formula; space group; functional; result
Zr-Ti-In compound ZrTi₄In₃; #123; r2SCAN meta-GGA; "ε_2 at 3 eV excluding the intraband (Drude) term 13; ε_2 at 5 eV excluding the intraband (Drude) term 12"
LaBiPuO₂ (lanthanum bismuth plutonium oxide); #107; r2SCAN meta-GGA; "shortest Pu–O bond length 2.32 Å; shortest La–O bond length 2.37 Å; shortest Bi–Pu bond length 3.59 Å"